DFT results

Compound	Symmetry	Case	Method	Remark	Result
InAu5K3	Imma	structure optimized with r2SCAN, axes chosen so that b > c > a	HSE	-	ballistic conductance per area (across the (111) plane) 0.215 ×10¹⁵ S/m²
SnAgLi2	F-43m	-	TASK	not checked against measurements	ballistic conductance per area (across the (001) plane) 0.613 ×10¹⁵ S/m²; ballistic conductance per area (across the (110) plane) 0.610 ×10¹⁵ S/m²; ballistic conductance per area (across the (111) plane) 0.625 ×10¹⁵ S/m²; ballistic conductance per area (mean over all planes) 0.616 ×10¹⁵ S/m²
InPd5Se	P4/mmm	r2SCAN-relaxed structure	GGA-PBEsol	-	ballistic conductance per area (across the (001) plane) 0.412 ×10¹⁵ S/m²; ballistic conductance per area (across the (100) plane) 0.382 ×10¹⁵ S/m²; ballistic conductance per area (across the (110) plane) 0.422 ×10¹⁵ S/m²; ballistic conductance per area (across the (101) plane) 0.412 ×10¹⁵ S/m²; ballistic conductance per area (across the (111) plane) 0.420 ×10¹⁵ S/m²
beta-AlLuB4	-	r²SCAN meta-GGA geometry, axes labelled b, a, c from longest to shortest	LAK	-	ballistic conductance per area (across the (111) plane) 0.445 ×10¹⁵ S/m²
scandium digermanide	Cmcm	r²SCAN meta-GGA geometry, axes labelled b, a, c from longest to shortest	GGA-PBEsol	-	ballistic conductance per area (across the (111) plane) 0.634 ×10¹⁵ S/m²
NbPSe	Immm	crystal structure from r²SCAN, cell edges a, b, c in order of increasing length	LAK	-	ballistic conductance per area (across the (111) plane) 0.320 ×10¹⁵ S/m²
Ru2YP2	I4/mmm	r2SCAN-relaxed structure	r²SCAN	-	ballistic conductance per area (across the (001) plane) 0.569 ×10¹⁵ S/m²; ballistic conductance per area (across the (100) plane) 0.412 ×10¹⁵ S/m²; ballistic conductance per area (across the (110) plane) 0.393 ×10¹⁵ S/m²; ballistic conductance per area (across the (101) plane) 0.444 ×10¹⁵ S/m²; ballistic conductance per area (across the (111) plane) 0.421 ×10¹⁵ S/m²
BaLi2Si	Pmmn	structure optimized with r2SCAN, axes chosen so that b > c > a	r²SCAN	its Fermi surface is small, so slight doping could change this greatly	ballistic conductance per area (across the (001) plane) 0.0266 ×10¹⁵ S/m²; ballistic conductance per area (across the (100) plane) 0.0440 ×10¹⁵ S/m²; ballistic conductance per area (across the (010) plane) 0.0254 ×10¹⁵ S/m²; ballistic conductance per area (across the (110) plane) 0.0399 ×10¹⁵ S/m²; ballistic conductance per area (across the (101) plane) 0.0405 ×10¹⁵ S/m²; ballistic conductance per area (across the (011) plane) 0.0309 ×10¹⁵ S/m²
ZnPdY	Pnma	r2SCAN-relaxed structure, b < a < c	r²SCAN	-	ballistic conductance per area (across the (111) plane) 0.556 ×10¹⁵ S/m²
Ni3SrGe2	P6_3/mmc	r2SCAN-relaxed structure	r²SCAN	-	ballistic conductance per area (across the (0001) plane) 0.138 ×10¹⁵ S/m²; ballistic conductance per area (across the (10-10) plane) 0.718 ×10¹⁵ S/m²; ballistic conductance per area (across the (11-20) plane) 0.698 ×10¹⁵ S/m²; ballistic conductance per area (across the (10-11) plane) 0.699 ×10¹⁵ S/m²
ReTiSi	P-62m	r2SCAN-relaxed structure	r2SCAN + spin-orbit coupling	-	ballistic conductance per area (across the (0001) plane) 0.302 ×10¹⁵ S/m²; ballistic conductance per area (across the (10-10) plane) 0.129 ×10¹⁵ S/m²; ballistic conductance per area (across the (11-20) plane) 0.133 ×10¹⁵ S/m²; ballistic conductance per area (across the (10-11) plane) 0.276 ×10¹⁵ S/m²
AuGa	Pnma	r2SCAN structure, axes b < a < c	HSE	-	ballistic conductance per area (across the (001) plane) 0.426 ×10¹⁵ S/m²; ballistic conductance per area (across the (100) plane) 0.667 ×10¹⁵ S/m²; ballistic conductance per area (across the (010) plane) 0.499 ×10¹⁵ S/m²; ballistic conductance per area (across the (110) plane) 0.575 ×10¹⁵ S/m²; ballistic conductance per area (across the (101) plane) 0.595 ×10¹⁵ S/m²; ballistic conductance per area (across the (011) plane) 0.504 ×10¹⁵ S/m²